First-principles data

With r2SCAN+rVV10, we obtain for a top Ti atom (originally bonded to 4 O and 2 F) carrying 1 NH3 on fluorinated anatase TiO2(101) carrying 10.3 F/nm² (1.16 nm² supercell) a Bader charge of the Ti atom of 2.40 e, a total Bader charge of the ligands of 0.19 e, an outward displacement of the Ti atom of 0.27 Å, a length of the Ti atom's shortest bond to the surface of 1.89 Å and a number of the Ti atom's remaining bonds to the surface of 5.